Calculated properties

According to HSE06, W on Ga's site with added H near the interface of amorphous SiO2 on amorphous InGaZnO4 (0.3 Å into the amorphous InGaZnO4 from interface 1) (remark: one site in one model; the passivant doesn't stay bonded at the defect) has a M$_{tot}$ (spin) for charge state +1 of 1 μB and a largest local magnetic moment by Hirshfeld analysis, on W, charge state +1 of 0.83 μB. According to HSE06, O-site C with added H close to the a-Al$_2$O$_3$/a-InGaZnO$_4$ interface (0.1 angstroms inside the InGaZnO$_4$ (amorphous) from interface 2) (remark: one site in one model; the passivant doesn't stay bonded at the defect; its depth differs with its charge) has a M$_{tot}$ (spin) for charge state +1 of 0.00 μB. At the HSE06 level, near-interface O interstitial in Si$_4$O$_5$N$_2$/Si(001) (distance to interface 1 = 0.1 Å, in a-Si$_4$O$_5$N$_2$, CN(Si) = 2 at q = 0, CN(Si) = 2 at q = -2) (remark: one site in one model) shows a M$_{tot}$ (spin) for charge state 0 of 0.00 μB, a d(O–Si), shortest bond of the O atom, q = 0 of 1.617 Å and a Q(O) from IAO analysis, charge state 0 of -0.91 e. At the HSE06 level, Ga vacancy near the interface of coherently strained Al$_{0.25}$Ga$_{0.75}$N on GaN(0001) (depth 4.2 Å in Al$_{0.25}$Ga$_{0.75}$N from interface 1, GaN Ga-face (0001) contacting Al$_{0.25}$Ga$_{0.75}$N, bonded to 4 N) (remark: one site in one model) shows a M$_{tot}$ (spin) for charge state -3 of 0.00 μB and a d(N–N), shortest across the vacancy in the -3 charge state of 3.53 Å. At the HSE06 level, a Ge dangling bond (backed by two O and one Ge) with added NH2 near the interface of GeO2 on Ge(001) (model 2) (1.2 angstroms inside the GeO$_2$ (amorphous) from interface 1) (remark: one site in one model; its depth differs with its charge) shows a M$_{tot}$ (spin) for charge state 0 of 0.00 μB. According to HSE06, interstitial H near the interface of SiO2 on Si(111) (0.1 Å into the amorphous SiO2 from interface 1, bonded to 2 Si at charge +1, bonded to 1 Si at charge -1) (remark: one site in one model) has a M$_{tot}$ (spin) for charge state -1 of 0.00 μB, a d(H–Si), shortest bond of the H atom, q = -1 of 1.491 Å and a Q(H) from IAO analysis, charge state -1 of -0.12 e. According to r2SCAN, an interstitial Co atom in a-SiOₓ (x = 1.5) (charge state +1, averaged over the lowest-energy site in each cell) (remark: the glass is a bond-switching model) has a net spin magnetization of 1 μB. According to HSE06, interstitial O near the interface of amorphous Al2O3 on amorphous SiO2 (2.0 Å into the amorphous Al2O3 from interface 1, bonded to 1 Al + 1 O at charge +1, bonded to 3 Al at charge -2) (remark: one site in one model; its depth differs with its charge) has a M$_{tot}$ (spin) for charge state -1 of 1 μB, a d(O–Al), shortest bond of the O atom, q = -1 of 1.826 Å, a Q(O) from IAO analysis, charge state -1 of -0.90 e and a largest local magnetic moment by Hirshfeld analysis, on O, charge state -1 of 0.68 μB. According to HSE06, N on O's site near the interface of amorphous Al2O3 on amorphous InGa3Zn2O8 (6.3 Å into the amorphous InGa3Zn2O8 from interface 1, at a site bonded to 1 Ga + 2 In + 1 Zn) (remark: one site in one model) has a M$_{tot}$ (spin) for charge state 0 of 1 μB, a d(N–Ga), shortest bond of the N atom, q = 0 of 2.051 Å, a Q(N) from IAO analysis, charge state 0 of -0.79 e and a largest local magnetic moment by Hirshfeld analysis, on N, charge state 0 of 0.70 μB. At the HSE06 level, C dangling bond with three C back-bonds near the SiO$_2$-on-diamond(111) interface (0.9 Å into the diamond from interface 1) (remark: one site in one model) shows a M$_{tot}$ (spin) for charge state +1 of 0.00 μB, a distance from the C atom to its nearest bonded neighbour, C, charge state +1 of 1.461 Å and a Q(C) from IAO analysis, charge state +1 of 0.28 e. At the HSE06 level, an As dangling bond (backed by two Ga) with S in place of the As near the interface of Al2O3 on As-terminated GaAs(001) (at a depth of 0.7 Å in GaAs, measured from interface 1 between its upper As-terminated (001) face and Al$_2$O$_3$) (remark: one site in one model) shows a M$_{tot}$ (spin) for charge state +1 of 1 μB, a d(S–Ga), shortest bond of the S atom, q = +1 of 2.286 Å, a Q(S) from IAO analysis, charge state +1 of -0.40 e and a largest local magnetic moment by Hirshfeld analysis, on As, charge state +1 of 0.67 μB. At the HSE06 level, a near-interface V_C at the polar faces of 4H-SiC under nitrided SiO$_2$ (6.4 Å into the 4H-SiC from interface 1, the Si face, (0001), of 4H-SiC against nitrided SiO2, at a site bonded to 4 Si) (remark: one site in one model) shows a M$_{tot}$ (spin) for charge state +1 of 1 μB, a d(Si–Si), shortest across the vacancy in the +1 charge state of 2.92 Å and a largest local magnetic moment by Hirshfeld analysis, on Si, charge state +1 of 0.15 μB.